Computed values

Task: estimate the r2SCAN ΔSCF result for a Zn atom (neighbours O at 1.93, 2.02, 2.02 and 2.03 Å; nearest metal Zn at 2.93 Å; 3.92 Å from the defect) at interstitial H (charge +1; as a hydroxyl; nearest metals Zn at 2.3 Å, In at 2.5 Å, Zn at 2.6 Å, In at 2.7 Å and Zn at 3.2 Å) in amorphous mixed oxide of indium, gallium and zinc in the atomic proportions 1:1:2 (remark: not checked against measurements; a learned potential made the glass; without the cell's charged background, about 0.2 eV higher per unit of positive charge).
Answer: Zn 2p XPS binding energy shift vs. the mean over Zn atoms in the defect-free film -0.09 eV

Task: estimate the HSE06 ΔSCF on r2SCAN geometries result for a Zn atom (neighbours O at 1.93, 2.00 and 2.01 Å; H at 1.69 and 2.09 Å; nearest metal Ga at 3.11 Å; 1.69 Å from the defect) at an O vacancy holding two H (charge 0; as two H on metals; the missing O was bonded to 2 Ga and 1 Zn; nearest metals Ga at 1.8 Å, Zn at 1.9 Å, Ga at 2.2 Å, Zn at 3.2 Å and Ga at 3.2 Å) in amorphous Ga-Zn oxide (Ga:Zn = 1:1) (remark: not checked against measurements; a learned potential made the glass).
Answer: Zn 2p XPS binding energy shift vs. the mean over Zn atoms in the defect-free film -0.11 eV

Task: estimate the LAK ΔSCF on r2SCAN geometries result for a Zn atom (neighbours O at 1.89, 1.95 and 1.99 Å; H at 1.75 Å; nearest metal Ga at 2.97 Å; 1.75 Å from the defect) at an O vacancy holding one H (charge +1; as H on metal; the missing O was bonded to 1 In and 2 Zn; nearest metals Zn at 2.0 Å, In at 2.1 Å, Zn at 2.3 Å, Ga at 2.8 Å and Ga at 3.0 Å) in InGaZnO₄ (amorphous) (remark: not checked against measurements; a learned potential made the glass; without the cell's charged background, about 0.2 eV higher per unit of positive charge).
Answer: Zn 2p XPS binding energy shift vs. the mean over Zn atoms in the defect-free film 0.23 eV

Task: estimate the PBEsol ΔSCF on r2SCAN geometries result for the Cu–vacancy complex (Cu_Zn–V_O) in zincite (OZn) (charge -1, atom: Zn with 4 O at 1.95 to 1.99 Å, 3.2 Å from the defect) (remark: such values missed their lab check, which had only other elements).
Answer: binding-energy shift of the Zn 2p photoemission peak from its position in the defect-free material -0.46 eV

Task: estimate the PBEsol ΔSCF on HSE06 geometries result for a Zn atom (bonded to 4 O at 1.89 to 2.07 Å and 1 Zn at 2.70 Å; 3.2 Å from the defect's centre; 4.4 Å into the amorphous InGaZn4O7 from the interface) at C on O's site with added H (charge +3; 1.8 Å into the amorphous InGaZn4O7 from the interface) in a stack of a-Al₂O₃/a-InGaZn₄O₇ stack (remark: atoms' shifts narrowly missed their lab check; one small model of the interface; includes a wider rearrangement of the stack; a lower structure may be missing).
Answer: ΔBE (Zn 2p, same atom, with defect minus without) 1.00 eV, Zn 2p binding-energy shift excluding final-state screening, vs. the same atom with no defect 1.15 eV and contribution of final-state screening to the zinc 2p XPS shift compared with the same atom without the defect -0.15 eV

Task: estimate the LAK ΔSCF on r2SCAN geometries result for a Zn atom (neighbours O at 1.94, 1.98 and 2.04 Å; H at 1.72 Å; nearest metal Zn at 2.60 Å; 1.72 Å from the defect) at interstitial H (charge -1; as H on metal; nearest metals Zn at 1.7 Å, Zn at 1.8 Å, Zn at 2.5 Å, Zn at 2.6 Å and Zn at 3.0 Å) in amorphous ternary oxide containing indium and zinc in a mole ratio of 1 to 3 (remark: not checked against measurements; a learned potential made the glass; usually not the lowest form at this charge; includes a lasting rearrangement of the glass; without the cell's charged background, about 0.2 eV higher per unit of positive charge).
Answer: Zn 2p XPS binding energy shift vs. the mean over Zn atoms in the defect-free film 0.27 eV

Task: estimate the LAK ΔSCF on r2SCAN geometries result for a Zn atom (neighbours O at 1.91, 1.92, 2.01 and 2.04 Å; nearest metal In at 3.06 Å) in amorphous In-Ga-Zn oxide (In:Ga:Zn = 10:1:1) (defect-free, quenched sample 4) (remark: not checked against measurements; a learned potential made the glass).
Answer: Zn 2p XPS binding energy shift vs. the mean over Zn atoms in the defect-free film -0.04 eV

Task: estimate the LAK ΔSCF on r2SCAN geometries result for a Zn atom (neighbours O at 1.99, 2.02, 2.03, 2.16 and 2.16 Å; nearest metal Ga at 3.02 Å) in amorphous ternary oxide containing gallium and zinc in a mole ratio of 2 to 1 (pristine structure from quench run 1) (remark: not checked against measurements; a learned potential made the glass).
Answer: Zn 2p XPS binding energy shift vs. the mean over Zn atoms in the defect-free film -0.04 eV

Q: What does HSE06 ΔSCF on r2SCAN geometries give for a Zn atom (neighbours O at 1.91, 1.96 and 2.01 Å; H at 1.71 Å; nearest metal Zn at 2.89 Å; 1.71 Å from the defect) at interstitial H (charge -1; as H on metal; nearest metals Zn at 1.7 Å, In at 1.8 Å, In at 2.7 Å, Zn at 3.3 Å and In at 3.4 Å) in amorphous mixed oxide of indium, gallium and zinc in the atomic proportions 1:3:6 (remark: not checked against measurements; a learned potential made the glass; usually not the lowest form at this charge; without the cell's charged background, about 0.2 eV higher per unit of positive charge)?
A: The Zn 2p XPS binding energy shift vs. the mean over Zn atoms in the defect-free film is -0.05 eV.

Q: What does LAK ΔSCF on r2SCAN geometries give for a Zn atom (neighbours O at 1.86, 1.91 and 1.91 Å; nearest metal Zn at 2.80 Å; 2.41 Å from the defect) at an O vacancy (charge +2; the missing O was bonded to 4 Zn; nearest metals Zn at 1.9 Å, Zn at 2.4 Å, Zn at 2.7 Å, Zn at 2.8 Å and Ga at 3.1 Å) in amorphous ternary oxide containing gallium and zinc in a mole ratio of 1 to 5 (remark: not checked against measurements; a learned potential made the glass; includes a lasting rearrangement of the glass; without the cell's charged background, about 0.2 eV higher per unit of positive charge)?
A: The Zn 2p XPS binding energy shift vs. the mean over Zn atoms in the defect-free film is 0.92 eV.

Task: estimate the LAK ΔSCF on r2SCAN geometries result for a Zn atom (neighbours O at 1.91, 1.96, 1.97 and 2.04 Å; nearest metal In at 2.91 Å; 3.96 Å from the defect) at interstitial H (charge +1; as a hydroxyl; nearest metals In at 2.3 Å, Zn at 2.5 Å, In at 2.6 Å, In at 2.6 Å and In at 2.9 Å) in amorphous ternary oxide containing indium and zinc in a mole ratio of 1 to 1 (remark: not checked against measurements; a learned potential made the glass; without the cell's charged background, about 0.2 eV higher per unit of positive charge).
Answer: Zn 2p XPS binding energy shift vs. the mean over Zn atoms in the defect-free film 0.07 eV

Q: What does r2SCAN ΔSCF give for a Zn atom (neighbours O at 1.90, 1.90, 2.04 and 2.22 Å; nearest metal Zn at 2.88 Å; 2.04 Å from the defect) at an O vacancy (charge +2; the missing O was bonded to 1 In and 3 Zn; nearest metals Zn at 2.0 Å, In at 2.3 Å, Zn at 2.4 Å, Zn at 2.5 Å and In at 3.6 Å) in amorphous mixed oxide of indium, gallium and zinc in the atomic proportions 5:1:6 (remark: not checked against measurements; a learned potential made the glass; without the cell's charged background, about 0.2 eV higher per unit of positive charge)?
A: The Zn 2p XPS binding energy shift vs. the mean over Zn atoms in the defect-free film is 0.65 eV.

Q: What does r2SCAN ΔSCF give for a Zn atom (neighbours O at 2.00, 2.03 and 2.04 Å; H at 1.70 Å; nearest metal Zn at 3.08 Å; 1.7 Å from the defect) at an O vacancy holding two H (charge 0; as two H on metals; the missing O was bonded to 1 In and 3 Zn; nearest metals Zn at 1.9 Å, Zn at 2.1 Å, In at 2.1 Å, Zn at 2.8 Å and Zn at 3.3 Å) in amorphous In-Ga-Zn oxide (In:Ga:Zn = 3:1:1) (remark: not checked against measurements; a learned potential made the glass)?
A: The Zn 2p XPS binding energy shift vs. the mean over Zn atoms in the defect-free film is 0.27 eV.

Task: estimate the r2SCAN ΔSCF result for a Zn atom (with a share of the trapped electrons; neighbours O at 1.96 and 1.96 Å; nearest metal Zn at 2.47 Å; 1.36 Å from the defect) at an O vacancy (charge 0; the missing O was bonded to 4 Zn; nearest metals Zn at 1.4 Å, Zn at 1.7 Å, Zn at 2.1 Å, Zn at 2.5 Å and Zn at 3.6 Å) in amorphous ternary oxide containing indium and zinc in a mole ratio of 1 to 5 (remark: not checked against measurements; a learned potential made the glass).
Answer: Zn 2p XPS binding energy shift vs. the mean over Zn atoms in the defect-free film 0.73 eV

Q: What does HSE06 ΔSCF give for a Zn atom (bonded to 4 O at 1.90 to 2.04 Å; 2.5 Å from the defect's centre; 2.0 Å into the amorphous InGaZn4O7 from the interface) at an O vacancy with added 2 H (charge +2; 0.1 Å into the amorphous InGaZn4O7 from the interface) in a stack of a-HfO₂/a-InGaZn₄O₇ stack (remark: atoms' shifts narrowly missed their lab check; one small model of the interface; includes a wider rearrangement of the stack)?
A: The ΔBE (Zn 2p, same atom, with defect minus without) is 0.45 eV.

Q: What does r2SCAN ΔSCF give for a Zn atom (neighbours O at 1.92, 1.99 and 2.07 Å; H at 1.61 Å; nearest metal Zn at 2.74 Å; 1.61 Å from the defect) at interstitial H (charge -1; as H on metal; nearest metals Zn at 1.6 Å, Zn at 1.7 Å, In at 3.0 Å, Zn at 3.3 Å and In at 3.4 Å) in amorphous ternary oxide containing indium and zinc in a mole ratio of 2 to 1 (remark: not checked against measurements; a learned potential made the glass; usually not the lowest form at this charge; without the cell's charged background, about 0.2 eV higher per unit of positive charge)?
A: The Zn 2p XPS binding energy shift vs. the mean over Zn atoms in the defect-free film is 0.07 eV.

Task: estimate the HSE06 ΔSCF on r2SCAN geometries result for a Zn atom (with a share of the trapped electrons; neighbours O at 1.96, 2.00 and 2.04 Å; nearest metal Ga at 2.46 Å; 1.52 Å from the defect) at an O vacancy (charge 0; the missing O was bonded to 1 In, 1 Ga and 2 Zn; nearest metals Ga at 1.5 Å, Zn at 1.5 Å, Zn at 2.3 Å, In at 2.7 Å and Ga at 3.4 Å) in amorphous mixed oxide of indium, gallium and zinc in the atomic proportions 1:3:2 (remark: not checked against measurements; a learned potential made the glass).
Answer: Zn 2p XPS binding energy shift vs. the mean over Zn atoms in the defect-free film -0.14 eV

Task: estimate the r2SCAN ΔSCF result for a Zn atom (neighbours O at 1.89, 1.96 and 1.97 Å; H at 1.74 Å; nearest metal Zn at 2.96 Å; 1.74 Å from the defect) at an O vacancy holding one H (charge +1; as H on metal; the missing O was bonded to 2 In and 2 Zn; nearest metals In at 1.9 Å, Zn at 1.9 Å, In at 2.4 Å, Zn at 2.4 Å and Zn at 3.7 Å) in amorphous mixed oxide of indium, gallium and zinc in the atomic proportions 2:1:3 (remark: not checked against measurements; a learned potential made the glass; without the cell's charged background, about 0.2 eV higher per unit of positive charge).
Answer: Zn 2p XPS binding energy shift vs. the mean over Zn atoms in the defect-free film 0.41 eV

Task: estimate the r2SCAN ΔSCF result for the metal atom (of those within 4 Å) whose 1s level changes most at an O vacancy (charge +2) in amorphous mixed oxide of indium, gallium and zinc in the atomic proportions 4:2:3 (remark: not checked against measurements; a learned potential made the glass; without the cell's charged background, about 0.2 eV higher per unit of positive charge; some sites aren't minima in HSE06; some sites include a lasting rearrangement of the glass).
Answer: avg. ΔBE(Zn 2p) (11 Zn sites, vs. mean Zn BE of the defect-free film) 0.48 eV, lowest shift in Zn 2p core-electron binding energy (ΔCEBE) among 11 zinc sites, measured from the zinc mean in the defect-free film -0.22 eV, Eb(Zn 2p, highest of 11 Zn sites) − Eb(Zn 2p, defect-free film mean) 1.10 eV, Zn 2p core-level shift (CLS) averaged over the 3 sites with 3 O as bonded neighbours and referenced to the mean Zn binding energy in the defect-free film 0.61 eV and Zn 2p core-level shift (CLS) averaged over the 8 sites with 4 O as bonded neighbours and referenced to the mean Zn binding energy in the defect-free film 0.43 eV

Task: estimate the LAK ΔSCF on r2SCAN geometries result for a Zn atom (neighbours O at 1.98, 1.99, 2.01, 2.06 and 2.27 Å; nearest metal Ga at 2.72 Å) in amorphous mixed oxide of indium, gallium and zinc in the atomic proportions 2:2:1 (pristine structure from quench run 4) (remark: not checked against measurements; a learned potential made the glass).
Answer: Zn 2p XPS binding energy shift vs. the mean over Zn atoms in the defect-free film -0.31 eV

Task: estimate the HSE06 ΔSCF on r2SCAN geometries result for a Zn atom (neighbours O at 1.92, 1.98 and 2.03 Å; H at 1.71 Å; nearest metal In at 2.88 Å; 1.71 Å from the defect) at an O vacancy holding one H (charge +1; as H on metal; the missing O was bonded to 2 In, 1 Ga and 1 Zn; nearest metals Zn at 2.0 Å, In at 2.1 Å, Ga at 2.3 Å, In at 2.5 Å and Zn at 3.2 Å) in amorphous In-Ga-Zn oxide (In:Ga:Zn = 3:1:2) (remark: not checked against measurements; a learned potential made the glass; without the cell's charged background, about 0.2 eV higher per unit of positive charge).
Answer: Zn 2p XPS binding energy shift vs. the mean over Zn atoms in the defect-free film 0.54 eV

Q: What does PBEsol ΔSCF on HSE06 geometries give for a Zn atom (bonded to 5 O at 2.00 to 2.28 Å; 3.8 Å into the amorphous InGaZnO4 from the interface) in a stack of amorphous HfO2 on amorphous InGaZnO4 (remark: atoms' shifts narrowly missed their lab check; one small model of the interface)?
A: The Zn 2p XPS peak shift towards higher binding energy from the average position inside the amorphous InGaZnO₄ is 0.10 eV, the initial-state contribution to the Zn 2p core-level shift relative to the mean line inside the amorphous InGaZnO₄ is 0.07 eV and the core-hole screening contribution to the Zn 2p shift with respect to the average line in the interior of the amorphous InGaZnO₄ is 0.03 eV.

Q: What does r2SCAN ΔSCF give for a Zn atom (with a share of the trapped electrons; neighbours O at 1.95, 1.98 and 1.98 Å; nearest metal Zn at 2.59 Å; 2.32 Å from the defect) at interstitial H (charge -1; as a hydroxyl; nearest metals Zn at 2.3 Å, Zn at 2.4 Å, Ga at 2.6 Å, Ga at 2.6 Å and Ga at 2.9 Å) in amorphous ternary oxide containing gallium and zinc in a mole ratio of 1 to 2 (remark: not checked against measurements; a learned potential made the glass; metals trap two of the electrons, and in HSE06 such forms are almost never as stable as charge +1; without the cell's charged background, about 0.2 eV higher per unit of positive charge)?
A: The Zn 2p XPS binding energy shift vs. the mean over Zn atoms in the defect-free film is 0.26 eV.

Q: What does r2SCAN ΔSCF give for Zn on Ga's site next to interstitial H in β-Ga2O3 (C2/m) (charge 0, on the Ga site with 4 O at 1.84 to 1.87 Å, atom: Zn with 4 O at 1.87 to 2.05 Å, part of the defect) (remark: such values missed their lab check, which had only other elements)?
A: The Zn 2p binding energy minus that of zinc substituting for gallium in charge state -1 is 0.80 eV, the initial-state Zn 2p binding-energy shift with respect to the Zn_Ga defect with charge -1 is 1.11 eV and the core-hole screening contribution to the Zn 2p binding-energy shift with respect to substitutional Zn_Ga with charge -1 is -0.31 eV.